First-principles data

Rb3SbTe3 (space group R3m) by DFT-r2SCAN (remark: without LO-TO splitting) => highest zone-center phonon 169 cm-1
MoWO5 (space group I4mm) by DFT-PBEsol (remark: without LO-TO splitting) => highest zone-center phonon 927 cm-1
BaAu2 (space group P6/mmm) by HSEsol (remark: without LO-TO splitting) => highest zone-center phonon 108 cm-1
BeZn4S3Te2 (space group R3m) by PET-OMat-S (machine-learned potential) (remark: without LO-TO splitting) => highest zone-center phonon 492 cm-1
Ti3InN (space group Pm-3m), -1% isotropic strain within the (001) plane by DFT-r2SCAN (remark: without LO-TO splitting) => highest zone-center phonon 592 cm-1
HfTiGe2O8 (space group Cmmm) by DFT-PBEsol (remark: without LO-TO splitting) => highest zone-center phonon 802 cm-1
Ni5Al3 (space group Cmmm) by DFT (LDA) (remark: without LO-TO splitting) => highest zone-center phonon 416 cm-1
BaCdPt2O6 (space group Amm2) by MACE-MPA-0 (machine-learned potential) (remark: without LO-TO splitting) => highest zone-center phonon 562 cm-1
TaPdCu (space group P-6m2) by MACE-MPA-0 (machine-learned potential) (remark: without LO-TO splitting) => highest zone-center phonon 230 cm-1
Ga4NP2As (space group P-4m2) by DFT-r2SCAN (remark: without LO-TO splitting) => highest zone-center phonon 468 cm-1
Cu2ZnGeTe3S (space group Cm) by DFT-PBEsol (remark: without LO-TO splitting) => highest zone-center phonon 304 cm-1
ScTiP2 (space group R-3m) by DFT-HSE06 (remark: without LO-TO splitting) => highest zone-center phonon 378 cm-1
ZnMn2SnO6 (space group R3) by DFT-r2SCAN (remark: without LO-TO splitting) => highest zone-center phonon 612 cm-1
YRu (space group P63/mmc) by DFT-HSE06 (remark: without LO-TO splitting) => highest zone-center phonon 332 cm-1
SiTe2 (space group Ibam), -0.75% biaxial strain in the (001) plane by DFT (LDA) (remark: without LO-TO splitting) => highest zone-center phonon 397 cm-1
Li2TaNbO6 (space group Amm2) by vdW-DF2 (remark: without LO-TO splitting) => highest zone-center phonon 841 cm-1